CuHgCdInS4 in I-4 was studied in HSE06, where its theoretical electronic band gap equals 1.1 eV.
ordered Hg0.5Zn0.5S in I-42d, no. 122 was studied in r2SCANh, of the electrons alone, at long wavelengths, where its birefringence equals 0.034 and its RI equals 2.545.
Within r2SCAN+rVV10, Nb6Bi2O in P-4m2, no. 115 is found to have a D_calc of 10.20 g/cm³, an energy relative to competing phases of 167 meV per atom, a cohesive energy (E_coh) of 5.79 eV/atom and a D(E_F) of 0.23 per eV per atom.
TmGaAl in P-6m2, no. 187 was studied in anisotropic Eliashberg theory in r2SCAN, where its anisotropic Eliashberg T_c (r2SCAN) equals 0.4 K.
Within AMSET without the carriers' screening of phonons (r2SCAN's bands fitted to HSE06's, with spin-orbit coupling), GeSiTe3 in C2, no. 5 (temperature: 600, bands: hse06, carriers: electrons, doping: 19) is found to have an AMSET-predicted Seebeck coefficient α at 600 K for 10¹⁹ cm⁻³ electron doping of -419 μV K⁻¹.
Within r2SCAN, ZnAl2SnN4(010) in Pc, no. 7 is found to have a surface energy of 1.7 J/m2.
Within r2SCAN+rVV10, NaSbSe2 in R-3m, no. 166 is found to have an atomic volume of 25 Å³ per atom.
Within r2SCAN, La8Ac3TlPo12 in P-3m1, no. 164 is found to have a theoretical electronic band gap of 0.0 eV.
ordered Rb0.75K0.25BaTiNbO6 in P3m1, no. 156 was studied in r2SCAN, where its D_calc equals 5.47 g/cm³, its energy relative to competing phases equals 18 meV per atom and its cohesive energy (E_coh) equals 6.16 eV/atom.
Within r2SCAN, with independent particles, NbNi2Zn in P63/mmc, no. 194 is found to have a k_film(365 nm) of 3.41 and a film n at 365 nm of 2.69.
Within DD-r2SCANH with spin-orbit coupling, V2Mo3O14 in P3, no. 143 is found to have a theoretical electronic band gap of 3.7 eV.
CuSi2 in Cmce, no. 64 was studied in optB86b-vdW, where its atomic volume equals 15 Å³ per atom.
2H-copper(I) aluminate (temperature: 600, bands: hse06, doping: 21) was studied in Boltzmann transport at a constant relaxation time (r2SCAN's bands fitted to HSE06's, with spin-orbit coupling), where its thermopower at 600 K for electron doping of 10²¹ cm⁻³ within the constant scattering time approximation equals -108 μV K⁻¹, its inertial (conductivity) effective mass at 10²¹ electrons/cm³ and 600 K equals 0.83 m_e, its N_v*K* at 600 K for an electron density of 10²¹ cm⁻³ equals 3.7, its n-type PF_max (600 K, τ = 10 fs) equals 39.7 μW/(cm K²), its doping-optimised n-type power factor along the most favourable axis at 600 K for a 10 fs scattering time equals 61.3 μW/(cm K²) and its best-to-worst-axis S²σ ratio at 600 K, at the electron concentration that maximises the best-axis S²σ equals 2.1.
Within r2SCAN with independent particles and HSE06's gap, where absorption reaches 1 per μm, NaScTi2O6 in R-3, no. 148 (gap: HSE06, wavelength: 589, thickness: 500) is found to have an E(α = 1 μm⁻¹) of 5.39 eV.
Within r2SCAN+rVV10, chalcopyrite CuBSe2 in I-42d, no. 122 is found to have a D_calc of 5.76 g/cm³, an energy relative to competing phases of 33 meV per atom and a cohesive energy (E_coh) of 4.14 eV/atom.
B2 LaMg in Pm-3m, no. 221 was studied in anisotropic Eliashberg theory in r2SCAN, where its anisotropic Eliashberg T_c (r2SCAN) equals 1.8 K.